Ta3CN2 (space group Imm2), +3% biaxial strain in the (001) plane / revPBE / volume: 12.4 Å^3/atom
LiOH (space group R3m), -4.5% uniaxial strain along [0001], other dimensions held / PBE / elastic strain energy: 5.070 meV per atom / uniaxial stress (+ tensile, − compressive): -4.701 GPa